Q: What does r²SCAN give for InGa$_3$O$_6$ in Cm, No. 8?
A: The elastic stiffness constant C$_{11}$ is 177 GPa, the elastic stiffness constant C$_{12}$ is 71.1 GPa, the elastic stiffness constant C$_{13}$ is 79.0 GPa, the elastic stiffness constant C$_{22}$ is 236 GPa, the elastic stiffness constant C$_{23}$ is 50.1 GPa and the elastic stiffness constant C$_{33}$ is 194 GPa.

Task: estimate the r²SCAN result for CsIO$_3$ in R3m, No. 160.
Answer: elastic stiffness constant C$_{11}$ 46.2 GPa, elastic stiffness constant C$_{12}$ 15.0 GPa, elastic stiffness constant C$_{13}$ 12.2 GPa, elastic stiffness constant C$_{33}$ 37.1 GPa, elastic stiffness constant C$_{44}$ 14.0 GPa and elastic stiffness constant C$_{14}$ -3.7 GPa